Calculated properties

an O vacancy near the interface of amorphous Al2O3 on amorphous SiO2, 3.0 Å into the amorphous SiO2 from interface 2, at a site bonded to 2 Si; HISS (remark: one site in one model; a metastable level in HSE06; not converged with the cell's size; the same calculation in HSE06 missed its lab check); transition level above valence band of amorphous Al2O3 (+2/+1): 2.95 eV